compound & case & functional & remark & result \\
\hline
a-Al2O3 with an OH site density of 7.2 sites/nm² & reaction C6H13S* + H* → HexSH at a full inhibitor layer of hexanethiol (bound by HexSH + OH* → C6H13S* + H2O; 4.5 per nm²), 1.11 nm² supercell & optB88-vdW//r2SCAN+rVV10 & r2SCAN+rVV10 missed its lab check on layers' densities and losses; one patch of a glass that a learned potential made; the slab has a lower form & energy barrier to reaction 1.11 eV; reaction energy excluding product desorption 0.32 eV; ΔE_rxn to the separated products 2.20 eV; by-product desorption energy 1.89 eV \\
OH-terminated SiO2(101) (α-cristobalite, single silanols, 4.9 OH nm⁻²) & etch step (*O)2SiF2 + NH3(g) → (*O)SiF2(NH2) + *OH (NH3 breaking the Si-O back bond; once the site has reacted with 1 HF), 1.63 nm² surface cell & r2SCAN+rVV10 & this method missed its lab check on barriers & activation barrier relative to the adsorbed reactants 1.44 eV; transition-state energy relative to the separated reactants 0.73 eV; reverse barrier 0.51 eV \\